DFT results

## Hf₃Fe₈Ga (Cm, no. 8)
r2SCAN+rVV10 results
electronic DOS in a window of about ±0.4 eV centered on the Fermi energy: 0.605 states/eV per atom
spin polarization near the Fermi level: -18.18 %
largest on-site spin moment: 2.421 Bohr magnetons

## PdTl2Br2Cl4 (I4/mmm), (100) surface, 13.9 Å film
hybrid DFT (HSE06) results
calculated min. direct gap: 1.784 eV

## SnSi₁₃ (Imm2, no. 44), neutral Sn self-interstitial, Si-rich environment, 28 atoms per supercell
AM05 results
remark: doubtful: it includes the strain energy of another functional's geometry
formation energy: 2.29 eV

## LuTaO₄ (lutetium tantalate) (P2/c, no. 13), P atom occupying an O lattice site (4-fold site), substituted fraction x = 1/16
DFT (r2SCAN) results
total spin moment per cell: 1 Bohr magnetons
largest on-site spin moment: 0.468 Bohr magnetons

## AgBSe₂ (I4̄2d, no. 122)
DFT-PBEsol results
lowest zone-center optical phonon frequency (negative if imaginary): 22.42 cm-1

## SnPt4Se10 (P-3m1)
DFT (LDA) results
remark: doubtful: it includes the strain energy of another functional's geometry
E_f: -0.39 eV/atom

## In₂Al₂AsSb₃ (Cm, no. 8), neutral As-on-Al antisite (site 2 of 4), simulation box of 48 atoms
r2SCAN+rVV10 results
remark: doubtful
total spin moment per cell: 0.222 Bohr magnetons
largest on-site spin moment: 0.025 Bohr magnetons

## Zr10Mo10B2C13 (P-1), close pair
hybrid DFT (HSE06) results
electronic DOS in a window of about ±0.4 eV centered on the Fermi energy: 0.368 states/eV per atom